Calculated properties

When Fe2Pt2O7 in P-1 is calculated with r2SCAN+U, the bulk elastic modulus is 190 GPa. We ran r2SCAN+rVV10 on an As3Ca2GaInPt(10-11) slab in P3m1 and found that its specific surface energy is 0.88 J/m2. When kotulskite (palladium monotelluride) is calculated with r2SCAN, quasi-harmonic to first order, the r²SCAN orientation-averaged coefficient of linear thermal expansion at 300 K is 14.8 ppm/°C, the linear thermal expansivity α averaged from 300 K to 1000 K using the r2SCAN meta-GGA is 15.1 ppm/°C, the Grüneisen γ (300 K, r²SCAN) is 2.41 and the α_V B_T (300 K, r²SCAN) is 4.55 MPa/K. When TiGeTe in P4/nmm is calculated with r2SCAN+rVV10, the formation energy per atom is -0.63 eV per atom. We ran Boltzmann equation in PET-MAD, on a structure that the potential relaxed and DFT didn't on Ag2ZnSiTe4 in I-4 (temperature: 300) and found that its wave-like tunneling fraction of κ_L at 300 K from the Boltzmann transport equation with a machine learning potential is 4.83 %, its four-phonon scattering fraction for heat-carrying phonons at 300 K (BTE, MLIP) is 17.5 %, its mean free path above which phonons carry half of the heat at 300 K (Boltzmann transport, machine-learned potential) is 76.9 nm, its aa component of the lattice thermal conductivity tensor at 300 K (phonon Boltzmann equation, ML interatomic potential) is 1.74 W/m·K, its MLIP-BTE κ_l ∥ b at 300 K is 1.74 W/m·K and its κ_ph ∥ c (300 K, BTE, ML potential) is 1.67 W/m·K. When Ge2MnO6 in P42/mnm (temperature: 300, grain: 20) is calculated with Boltzmann equation in r2SCAN (remark: without scattering by spins), the direction-averaged lattice contribution to the thermal conductivity at 300 K from Boltzmann transport theory at the r2SCAN level is 35.66 W/m·K, the lowest directional κ_L at 300 K (r2SCAN, phonon BTE) is 31.45 W/m·K, the max-to-min anisotropy ratio of the phonon thermal conductivity at 300 K from r²SCAN BTE calculations is 1.40 and the r²SCAN κ_l,avg at T = 300 K and grain size d = 20 nm is 10.1 W/m·K. We ran derived from displacements and Berry phases for the dielectric response (r2SCAN+U) on the iron titanium tantalum oxide FeTi6TaO16 in C2/m and found that its lowest polar transverse optical phonon frequency ω_TO is 55 1/cm. We ran r²SCAN on AlC2Si in P-4m2 and found that its magnetic moment per atom is 0.00 Bohr magnetons per atom.